adatom of chlorine on the (110)-oriented copper surface, 1.8 Cl atoms/nm², most stable site / rev-vdW-DF2 / z(Cl) − z(top atoms of clean surface): 1.99 Å / minimum Cl–Cu interatomic distance: 2.26 Å / partial charge on Cl from Bader analysis: -0.52 e
Co/Si-terminated CoSi2(110) with one Co atom 1.9 Å below the surface replaced by Cl / rev-vdW-DF2 (remark: metastable, as the impurity lies over 1 eV lower away from the site) / z(Cl) − z(top atoms of clean surface): -1.52 Å / Cl displacement from the ideal lattice site: 0.40 Å / minimum Cl–Si interatomic distance: 2.63 Å / partial charge on Cl from Bader analysis: -0.75 e / maximal displacement magnitude among host atoms: 0.83 Å
atomic Cl on the stepped Ir(211) surface, 1.4 Cl atoms/nm², most stable site / rev-vdW-DF2 / z(Cl) − z(top atoms of clean surface): 1.93 Å / minimum Cl–Ir interatomic distance: 2.38 Å / partial charge on Cl from Bader analysis: -0.33 e
single Cl-for-Co substitution 0.2 Å under the mixed Al–Co termination of CoAl(110), Cl relaxes off the site / rev-vdW-DF2 / z(Cl) − z(top atoms of clean surface): 1.57 Å / Cl displacement from the ideal lattice site: 2.30 Å / minimum Cl–Co interatomic distance: 2.29 Å / minimum Cl–Al interatomic distance: 2.34 Å / partial charge on Cl from Bader analysis: -0.73 e / maximal displacement magnitude among host atoms: 0.12 Å
adatom of chlorine on the (111)-oriented platinum surface, 2.1 Cl atoms/nm², most stable site / rev-vdW-DF2 / z(Cl) − z(top atoms of clean surface): 1.84 Å / minimum Cl–Pt interatomic distance: 2.50 Å / partial charge on Cl from Bader analysis: -0.27 e
substitutional Cl at a top-layer Al site of the Al-terminated γ-TiAl(110) surface, indices of the four-atom cell, Cl relaxes off the site / rev-vdW-DF2 / z(Cl) − z(top atoms of clean surface): 0.81 Å / Cl displacement from the ideal lattice site: 2.19 Å / minimum Cl–Al interatomic distance: 2.37 Å / minimum Cl–Ti interatomic distance: 2.52 Å / partial charge on Cl from Bader analysis: -0.84 e / maximal displacement magnitude among host atoms: 0.28 Å
adatom of chlorine on the (110)-oriented molybdenum surface, 1.8 Cl atoms/nm², most stable site / rev-vdW-DF2 / z(Cl) − z(top atoms of clean surface): 1.93 Å / minimum Cl–Mo interatomic distance: 2.49 Å / partial charge on Cl from Bader analysis: -0.60 e
Cl in place of one Si atom in the top plane of the Si-terminated C49-TiSi2(021) surface, axes a < c < b, Cl relaxes off the site / rev-vdW-DF2 (remark: the real surface would probably be partly covered by its own adatoms) / z(Cl) − z(top atoms of clean surface): 0.83 Å / Cl displacement from the ideal lattice site: 1.71 Å / minimum Cl–Ti interatomic distance: 2.48 Å / partial charge on Cl from Bader analysis: -0.66 e / maximal displacement magnitude among host atoms: 0.21 Å
interstitial chlorine just below the Ni/Si-terminated (111) surface of NiSi, axes b < a < c, 1.3 Cl atoms/nm², most stable site 2.15 to 4.3 Å deep / rev-vdW-DF2 (remark: a whole plane shifted sideways, so it may depend on the slab's size; metastable, as a structure with a displaced host atom lies over 1 eV lower) / z(Cl) − z(top atoms of clean surface): -2.25 Å / minimum Cl–Ni interatomic distance: 2.08 Å / minimum Cl–Si interatomic distance: 2.37 Å / partial charge on Cl from Bader analysis: -0.67 e
Cl in place of one Si atom in the top plane of the Mo/Si-terminated tetragonal MoSi2(110) surface, Cl relaxes off the site / rev-vdW-DF2 / z(Cl) − z(top atoms of clean surface): 1.64 Å / Cl displacement from the ideal lattice site: 2.05 Å / minimum Cl–Si interatomic distance: 2.35 Å / minimum Cl–Mo interatomic distance: 2.80 Å / partial charge on Cl from Bader analysis: -0.66 e / maximal displacement magnitude among host atoms: 0.24 Å